{"compound": "Al2B4As3P3", "space_group": "Cm", "method": "LDA", "remark": "doubtful: it includes the strain energy of another functional's geometry", "energy of mixing from AlB2As3 and AlB2P3 in the P3m1 structure [meV/atom]": 7.184}
{"compound": "Al2B4AsP5", "space_group": "Cm", "method": "LDA", "remark": "doubtful: it includes the strain energy of another functional's geometry", "energy of mixing from AlB2As3 and AlB2P3 in the P3m1 structure [meV/atom]": 0.934}